First-principles data

PtInTl (F-43m)
functional: GGA-PBEsol
N(E) within ~0.2 eV of EF: 0.452 states/eV per atom
Fermi-surface average of vF: 9.069 10⁵ m/s
polycrystalline shear modulus in the Voigt-Reuss-Hill approximation: 22.81 GPa
aggregate Young's modulus Y (VRH): 62.85 GPa
single-crystal elastic constant C11: 118.1 GPa
single-crystal elastic constant C12: 69.30 GPa

CuMgO₂ (P-6m2)
functional: GGA-PBE
N(E) within ~0.2 eV of EF: 0.451 states/eV per atom
Fermi-surface average of vF: 2.911 10⁵ m/s
spin polarisation of the electronic states near the Fermi level: 9.82 %